DFT results

The reaction N2H4(g) → N2H3* + H* (dissociative adsorption; N2H3 goes to the Ga atom and H to the N atom) at two top atoms that face each other across a trough (bare Ga and bare N) on clean GaN(10-10) (1.32 nm² cell) was studied in RPBE//r2SCAN+rVV10 (remark: not checked against measurements), where its E_ads before reaction (negative = bound) equals -1.23 eV and its energy of reaction, from isolated reactants to product equals -1.67 eV. The etch step (*Ge)2GeCl2 + HCl(g) → (*Ge)GeCl3 + *GeH (HCl breaking the Ge-Ge back bond; once the site has reacted with 1 HCl) on Ge(111) with a single hydrogen atom chemisorbed on each first-layer germanium atom (1.25 nm² cell) was studied in r2SCAN+rVV10 (remark: not checked against measurements), where its adsorption energy E_ads before reaction (negative = exothermic) equals -0.26 eV and its ΔE_rxn from isolated reactants to product equals -0.01 eV. Within HSE06-D3(BJ)//r2SCAN+rVV10, the reaction O-H* + InMe3 → O-InMe2* + CH4 (first ligand exchange) on Si(111), with one OH on each top Si atom (1.15 nm² cell) (remark: not checked against measurements) is found to have an adsorption energy E_ads of the reactant (negative = exothermic) of -0.85 eV, an energy of reaction ΔE_r (reactants and products both separated) of -1.53 eV, a reaction energy ΔE_r before product desorption, referenced to the separated reactants of -1.73 eV and an E_des of the gas-phase product of 0.19 eV. The etch step (*O)TiF3 + H2O(g) → *OH + TiF3(OH)(g) (H2O breaking the last Ti-O back bond; once the site has reacted with 2 HF; Ti in place of the reacting Si atom; the site also has a dative bond to *OH) on OH-terminated SiO2(101) (α-cristobalite, single silanols, 4.9 OH nm⁻²) (1.63 nm² cell) was studied in HSE06-D3(BJ)//r2SCAN+rVV10 with a ωB97M-V cluster correction (remark: not checked against measurements), where its adsorption energy E_ads before reaction (negative = exothermic) equals -0.56 eV, its energy of reaction for infinitely separated reactants and products equals 0.86 eV, its reaction energy before product desorption (relative to isolated reactants) equals -0.25 eV and its desorption energy E_des of the volatile product equals 1.12 eV. Within RPBE//r2SCAN+rVV10, the etch step (*Si)2SiCl2 + Cl(g) → (*Si)SiCl3 + *Si• (Cl• breaking the Si-Si back bond; once the site has reacted with 1 Cl2) on Si0.5Ge0.5(100)-(2×1), with one Cl on each dimer atom (at a site where one Si atom starts bonded to Cl at 2.04, Cl at 2.06, Si at 2.33, Si at 2.34 Å, 1.22 nm² cell) (remark: not checked against measurements; includes the strain of a crowded layer; one random arrangement of the alloy; without the halogen atom's spin-orbit coupling) is found to have an E_ads before reaction (negative = bound) of 0.14 eV. The reaction H2Se(g) → SeH* + H* (dissociative adsorption; SeH goes to the Ga atom and H to the P atom) at two bonded surface atoms (bare Ga and bare P) on bare GaP (110) surface (1.25 nm² cell) was studied in rev-vdW-DF2//r2SCAN+rVV10 (remark: not checked against measurements), where its adsorption energy E_ads of the reactant (negative = exothermic) equals -0.93 eV and its reaction energy ΔE_r with respect to the isolated reactants equals -1.31 eV. Within r2SCAN+rVV10, the reaction O-H* + AlMe2Cl → O-AlMe2* + HCl (first ligand exchange) on hydroxylated α-Al2O3(0001), with 15.3 bridging OH per nm² (1.37 nm² cell) (remark: not checked against measurements) is found to have an adsorption energy E_ads of the reactant (negative = exothermic) of -2.05 eV, an energy of reaction ΔE_r (reactants and products both separated) of -0.36 eV, a reaction energy at the best site found, after byproduct desorption and relative to the separated reactants of -0.67 eV, a reaction energy ΔE_r before product desorption, referenced to the separated reactants of -0.96 eV and an E_des of the gas-phase product of 0.60 eV. Within ωB97M-V//r2SCAN+rVV10, the ligand transfer F* + B(CH3)3 → CH3* + BF(CH3)2, which hands CH3 to a top Al atom (originally bonded to 4 F and 2 O) on amorphous AlOF (1.39 nm² cell) (remark: not checked against measurements; one site of one small amorphous model; the starting site has a lower form) is found to have an E_ads before reaction (negative = bound) of -0.50 eV, a reaction energy at infinite separation of both reactants and products of 0.65 eV and a ΔE from separated reactants to adsorbed products, prior to desorption of 0.84 eV. The etch step (*N)3SiF + HF(g) → (*N)2SiF2 + *NH (HF breaking the Si-N back bond) on amorphous Si3N4 substrate covered with NH2 at 4.3 per nm² and NH at 4.3 per nm² (at the Si that starts bonded to F at 1.61, N at 1.74, N at 1.74 and N at 1.75 Å, whose 1.75 Å bond breaks, 1.16 nm² cell) was studied in HSE06-D3(BJ)//r2SCAN+rVV10 (remark: not checked against measurements; a proton is already shared or passed in the adsorbed state; one patch of a glass that a learned potential made; one site of one small amorphous model; the surface is metastable, as it has a lower form), where its adsorption energy E_ads before reaction (negative = exothermic) equals -0.80 eV. The reaction O-H* + SiH3(NiPr2) → O-SiH3* + HNiPr2 (first ligand exchange) on hydroxylated monoclinic-phase ZrO2(-111) slab with 2.3 on-top OH, 2.3 bridging OH and 2.3 H2O per nm² (1.33 nm² cell) was studied in RPBE//r2SCAN+rVV10 (remark: not checked against measurements; other bonds change too), where its E_ads before reaction (negative = bound) equals 0.97 eV, its E_rxn (separated products vs. separated reactants) equals 0.22 eV, its energy of the adsorbed products relative to the separated reactants, before desorption equals 0.37 eV and its desorption energy of the gas-phase product equals -0.15 eV. The reaction SiH3(NiPr2) → SiH3* + NiPr2* (dissociative adsorption) on bare AlN film surface, (10-10) orientation (0.93 nm² cell) was studied in ωB97M-V//r2SCAN+rVV10 (remark: not checked against measurements), where its E_ads before reaction (negative = bound) equals -1.79 eV, its energy of reaction, from isolated reactants to product equals -2.34 eV and its ΔE_rxn from the separated reactants to the product, at the most favourable site found equals -3.22 eV. Within RPBE//r2SCAN+rVV10, the reaction SiHCl(g) + H* → SiH2Cl* (insertion in a surface bond) at a surface Si atom on H-terminated 3C-SiC(001)-(2×1) (1.52 nm² cell) (remark: not checked against measurements) is found to have an E_ads before reaction (negative = bound) of -0.16 eV and an energy of reaction, from isolated reactants to product of -1.50 eV. The reaction O-H* + ZrCl4 → O-ZrCl3* + HCl (first ligand exchange) on hydroxylated anatase-phase TiO2 (001), terminal OH site density 4.7 per nm² (1.28 nm² cell) was studied in ωB97M-V//r2SCAN+rVV10 (remark: not checked against measurements), where its E_ads before reaction (negative = bound) equals -1.59 eV, its E_rxn (separated products vs. separated reactants) equals -0.77 eV and its E(separated products, best site found) − E(separated reactants) equals -0.91 eV. Within r2SCAN+rVV10, the ligand transfer F* + AlCl(CH3)2 → CH3* + AlFCl(CH3), which hands CH3 to a top Sn atom (originally bonded to 6 F) on SnF4(001) slab (1.65 nm² cell) (remark: not checked against measurements) is found to have an E_ads before reaction (negative = bound) of -0.92 eV, a reaction energy at infinite separation of both reactants and products of -1.84 eV, a ΔE from separated reactants to adsorbed products, prior to desorption of -3.04 eV and a desorption energy of the volatile product of 1.20 eV. The etch step (*C)2(*CH)CH + HCl(g) → (*C)2(*CH)CCl + H2(g) (HCl replacing H) on (2×1)-reconstructed diamond(100), dimer atoms each terminated by one H (1.01 nm² cell) was studied in HSE06-D3(BJ)//r2SCAN+rVV10 (remark: not checked against measurements), where its adsorption energy E_ads before reaction (negative = exothermic) equals -0.16 eV, its energy of reaction for infinitely separated reactants and products equals 0.64 eV, its reaction energy before product desorption (relative to isolated reactants) equals 0.58 eV and its desorption energy E_des of the volatile product equals 0.06 eV.